Simulation summary

Formula, Symmetry, Case, Method, Magnetization M [μ_B/atom]
FeNi2Pt, Pmm2, +1.5% [100] uniaxial strain, GGA-PBEsol, 1.18